| compound | case | theory | remark | result |
|---|---|---|---|---|
| CCC(ads) → C2(ads) + C(ads) on Ni(111) | - | r2SCAN+rVV10//rev-vdW-DF2 | the same calculation in rev-vdW-DF2 missed its lab check; the surface itself rearranges | activation barrier from the adsorbed reactant 1.55 eV |
| the reaction CH3C(CH)N* → CH2C(CH)N* + H* on Al/Cu-terminated θ-CuAl2(101) | - | RPBE//rev-vdW-DF2 | the surface itself rearranges | activation barrier from the adsorbed reactant 1.38 eV |
| the reaction cyclo[C(CH3)CH(O)CHCHCH]* → (MeCp)* + O* on Ir(100) | - | optB88-vdW//rev-vdW-DF2 | the same calculation in rev-vdW-DF2 missed its lab check | activation barrier from the adsorbed reactant 0.62 eV |
| the reaction Ru(Me-amd)2(CO)2* → Ru(CH3NC(CH3)NCH2)(Me-amd)(CO)2* + H* on Al-terminated RuAl(100) precovered with 4.3 C2H5 per nm² | 1.61 nm² cell, Me-amd: N,N'-dimethylacetamidinate | rev-vdW-DF2 | this method missed its lab check on clean surfaces' barriers | activation barrier from the adsorbed reactant 1.51 eV; energy of the transition state relative to the gas-phase reactant 0.57 eV |
| reaction MoO2(acac)2* → MoO2(acac)* + acac* on Mo(321) precovered with 5.4 Al per nm² | 1.67 nm² cell, acac: acetylacetonate | r2SCAN+rVV10//rev-vdW-DF2 | the same calculation in rev-vdW-DF2 missed its lab check on clean surfaces' barriers; the barrier may be too high, as the path starts above the reactants' lowest state | activation barrier from the adsorbed reactant 1.31 eV; energy of the transition state relative to the gas-phase reactant -5.50 eV |
| bond scission in SiBr2Cl2* yielding SiBrCl2* + Br* on Si-terminated HfSi(210) (axes chosen so that b < c < a) | - | rev-vdW-DF2 | this method missed its lab check | activation barrier from the adsorbed reactant 0.17 eV; energy of the transition state relative to the gas-phase reactant -0.67 eV |
| CH3CCH2N(CH3)CH3* → N(CH3)2* + CH3CCH2* on Al-terminated Ni2Al3(10-11) | - | rev-vdW-DF2 | this method missed its lab check | activation barrier from the adsorbed reactant 0.77 eV |
| elementary step CH3CH2CH2CH2* + * → CH3CH2CH2CH* + H* on Rh(100) | - | optB88-vdW//rev-vdW-DF2 | the same calculation in rev-vdW-DF2 missed its lab check | activation barrier from the adsorbed reactant 0.37 eV |